TaW [Pm-3m] was studied in PBE, where its bulk modulus B0 equals 247 GPa.

Within MACE-MPA-0 (machine-learned potential), ZnFeCr4S8 [F-43m] (remark: not the ground state) is found to have a bulk modulus B0 of 68 GPa.

B1 aluminum nitride was studied in PBE, where its bulk modulus B0 equals 252 GPa. When it is measured, the bulk modulus is 221 GPa (rocksalt).

TiWSe2 [P-3m1] was studied in PET-OMat-S (machine-learned potential), where its bulk modulus B0 equals 145 GPa.

ZrTiCo2As2 [P-4m2] was studied in LDA, where its bulk modulus B0 equals 184 GPa.

Within PET-OMat-S (machine-learned potential), perovskite-type Sc3BIn is found to have a bulk modulus B0 of 76 GPa.

Zn3Se2Te [P-3m1] was studied in PBE+D3(BJ), where its bulk modulus B0 equals 73 GPa.

K4HgAs2 [R-3m] was studied in PET-MAD-S 1.6 (machine-learned potential), where its bulk modulus B0 equals 16 GPa.

Within PET-MAD-S 1.6 (machine-learned potential), Al4HfZrC5 [R3m] is found to have a bulk modulus B0 of 177 GPa.

Within MACE-MPA-0 (machine-learned potential), ordered PtNiSi0.5Ge1.5 [Pm] is found to have a bulk modulus B0 of 142 GPa.

Within PBE, MnCu3 [Pm-3m] (remark: not the ground state) is found to have a bulk modulus B0 of 123 GPa.

Within optB88-vdW, ZrSSe [P-3m1] is found to have a bulk modulus B0 of 36 GPa.

Zr5Al2C3 [R-3m] was studied in PBEsol, where its bulk modulus B0 equals 143 GPa.

CoAg2Cu [P-6m2] was studied in EAM (force field), where its bulk modulus B0 equals 130 GPa.

LiTi2N3 [Cmcm] was studied in PET-OMAD-S (machine-learned potential), where its bulk modulus B0 equals 132 GPa.

ordered Ga0.875Al0.125Sb0.25As0.75 [R3] was studied in PET-OMAD-S (machine-learned potential), where its bulk modulus B0 equals 56 GPa.